Formula & Symmetry & Case & Functional & Remark & Result \\
\hline
TaLiO2 & P3m1, No. 156 & ordered P3m1 structure with 25% unlike-atom pairs & SCAN & - & density of states within about 0.4 eV of the Fermi level 0.281 states/eV per atom \\
Ir10TiTa & Pmmm, No. 47 & -2% biaxial strain parallel to (001) & r²SCAN & - & density of states within about 0.4 eV of the Fermi level 0.706 states/eV per atom; mean in-plane stress, positive in tension -13.03 GPa \\
CoFeY2Ge4 & C2, No. 5 & +1.5% biaxial strain parallel to (001) & HSE06 & - & density of states within about 0.4 eV of the Fermi level 0.453 states/eV per atom \\
Fe3Cr5Mn3Si5 & R3m, No. 160 & +1.5% biaxial strain parallel to (0001) & GGA-PBEsol & doubtful: the cells may be in different spin or electronic states, so their differences needn't come from the stated change & density of states within about 0.4 eV of the Fermi level 0.893 states/eV per atom \\
MoW4TaN6 & P-6m2, No. 187 & +1.5% biaxial strain parallel to (11-20) & GGA-PBEsol & - & density of states within about 0.4 eV of the Fermi level 0.488 states/eV per atom; energy relative to the unstrained cell 10.67 meV/atom; mean in-plane stress, positive in tension 11.64 GPa \\
Cd5FeZr6 & Immm, No. 71 & pressurized to 4 GPa & HSE06 & - & density of states within about 0.4 eV of the Fermi level 0.389 states/eV per atom \\
TiZrN2 & C2, No. 5 & - & HSEsol & - & density of states within about 0.4 eV of the Fermi level 0.331 states/eV per atom \\
SnCd3Se4 & Pmmm & - & GGA-PBEsol & - & density of states within about 0.4 eV of the Fermi level 0.151 states/eV per atom; energy relative to the I4/mmm order -1.861 meV/atom \\
ZnIrFeTi & F-43m, No. 216 & ferromagnetic alignment & HSE06 & - & density of states within about 0.4 eV of the Fermi level 0.602 states/eV per atom; spin polarisation near the Fermi level -40.73 %; largest spin moment on one atom 2.884 μB \\
Ba4TeSI2 & P-1, No. 2 & - & GGA-PBEsol & - & density of states within about 0.4 eV of the Fermi level 0.432 states/eV per atom; energy relative to the P2/m order 19.54 meV/atom \\
MnFeCo4Ga2 & R3m & R3m order with 50% unlike pairs & r²SCAN & - & density of states within about 0.4 eV of the Fermi level 0.614 states/eV per atom; spin polarisation near the Fermi level -12.60 %; largest spin moment on one atom 3.210 μB; energy relative to the R-3m order with 100% unlike pairs 44.93 meV/atom \\
Sn4Ga3AlS4 & Pm, No. 6 & - & HSE06 & doubtful: the cell's symmetry or starting geometry may have kept it from a lower structure & density of states within about 0.4 eV of the Fermi level 0.278 states/eV per atom \\